{"compound": "amorphous SiO2 film surface carrying 4.1 fluorine atoms per nm²", "system": "ligand transfer F* + Al(C2H5)3 → C2H5* + AlF(C2H5)2, which hands C2H5 to a top Si atom (originally bonded to 3 O and 1 F), 1.45 nm² supercell", "method": "ωB97M-V//r2SCAN+rVV10 with a CCSD(T) cluster correction", "remark": "not checked against measurements; one patch of a glass that a learned potential made; the surface is metastable, as it has a lower form", "adsorption energy of the reactant in the initial state, negative when bound [eV]": -0.75, "energy of reaction between the separated reactants and the separated products [eV]": -0.78, "reaction energy to the adsorbed products, referenced to the separated reactants, excluding desorption [eV]": -1.17, "E_des of the gaseous product [eV]": 0.39}
{"compound": "hydroxylated monoclinic HfO2 (-111) with terminal and bridging OH densities of 2.3 and 2.3 nm⁻² respectively", "system": "reaction O-H* + AsCl3 → O-AsCl2* + HCl (first ligand exchange), cell area 1.31 nm²", "method": "HSE06-D3(BJ)//r2SCAN+rVV10", "remark": "not checked against measurements; includes a rearrangement of the surface; the reference surface relaxed to a lower form; the surface rearranged as it relaxed", "pre-reaction adsorption energy (negative = energetically favorable) [eV]": -1.60}
{"compound": "β-Si3N4(0001) with NH2 at 6.0 × 10¹⁴ cm⁻² and NH at 6.0 × 10¹⁴ cm⁻²", "system": "reaction N-SiH2(NHtBu)* + H → N-SiH(NHtBu)* + H2 (hydrogen abstraction by a radical; following N-H* + SiH2(NHtBu)2 → N-SiH2(NHtBu)* + tBuNH2; the grafted Si is bonded to one NH of the surface), cell area 1.50 nm²", "method": "HSE06-D3(BJ)//r2SCAN+rVV10 with a ωB97M-V cluster correction", "remark": "not checked against measurements; no other adsorption site was searched", "pre-reaction adsorption energy (negative = energetically favorable) [eV]": -0.04}
{"compound": "Si(110), with one H on each top Si atom", "system": "etch step F2(g) → F (on the site's neighbour Si) + F (on the site's own Si), with the surface's Si-Si (the named bond) parted (the first reaction of F2 near the Si-Si chain bond of (*Si)(*SiH)2SiH), 1.25 nm² cell", "method": "r2SCAN+rVV10", "remark": "not checked against measurements; a state is metallic, and so sensitive to the k-mesh; a state may be no true minimum; a structure isn't fully relaxed", "energy of adsorption before reaction (negative = favourable) [eV]": -0.12}
{"compound": "(0001) surface of fluorinated α-Al2O3, 10.2 F atoms/nm²", "system": "ligand transfer F* + Ga(CH3)3 → CH3* + GaF(CH3)2, which hands CH3 to a top Al atom (originally bonded to 2 O and 2 F), 1.37 nm² supercell", "method": "r2SCAN+rVV10", "remark": "not checked against measurements; a ligand has nearly transferred in the adsorbed state; the starting site has a lower form", "adsorption energy of the reactant in the initial state, negative when bound [eV]": -1.06}
{"compound": "H-terminated Ge(100)-(2×1) (one H per dimer atom)", "system": "etch step (*Ge)2(*GeH)Ge(CH3) + H2O(g) → (*Ge)2Ge(CH3)(OH) + *GeH2 (H2O breaking the Ge-Ge dimer bond), cell area 1.28 nm²", "method": "RPBE//r2SCAN+rVV10", "remark": "not checked against measurements", "energy of adsorption before reaction (negative = favourable) [eV]": 0.04, "E(product) − E(separated reactants) [eV]": 0.67}
{"compound": "AlN(10-10), with one NH2 on each top Al and one H on each top N", "system": "reaction N-AlMe2* + H → N-AlMe(CH2)* + H2 (hydrogen abstraction by a radical; following N-H* + AlMe3 → N-AlMe2* + CH4; the grafted Al is bonded to one N and one NH2 of the surface), 0.93 nm² cell", "method": "HSE06-D3(BJ)//r2SCAN+rVV10", "remark": "not checked against measurements", "pre-reaction adsorption energy (negative = energetically favorable) [eV]": -0.13}
{"compound": "Si0.5Ge0.5(100) (2×1) reconstruction with one Cl on each atom of the dimers", "system": "etch step Cl2(g) → 2 Cl (together on the site's own Si), with the surface's Ge-Si (the named bond) and Si-Cl parted, and Ge-Cl formed (the first reaction of Cl2 near the Si-Ge back bond of (*Ge)(*Si)SiCl2; once the site has reacted with 1 Cl2), 1.22 nm² supercell", "method": "RPBE//r2SCAN+rVV10", "remark": "not checked against measurements; includes the strain of a crowded layer; one random arrangement of the alloy", "adsorption energy of the reactant in the initial state, negative when bound [eV]": 0.14, "E(product) − E(separated reactants) [eV]": -0.64}
{"compound": "GaAs(110) surface without adsorbates", "system": "reaction N2H4 → NHNH2* + H* (dissociative adsorption), 1.35 nm² supercell", "method": "r2SCAN+rVV10", "remark": "not checked against measurements", "ΔE_ads before reaction (negative if bound) [eV]": -1.46, "energy of the product relative to the separated reactants [eV]": -0.56}
{"compound": "hydroxylated wurtzite ZnO(0001) surface with a bridging OH density of 5.6 nm⁻²", "system": "reaction OH* + H2O2 → OOH* + H2O (surface group's replacement), 1.08 nm² supercell", "method": "RPBE//r2SCAN+rVV10", "remark": "not checked against measurements; the polar slab has an unscreened field", "ΔE_ads before reaction (negative if bound) [eV]": -0.86}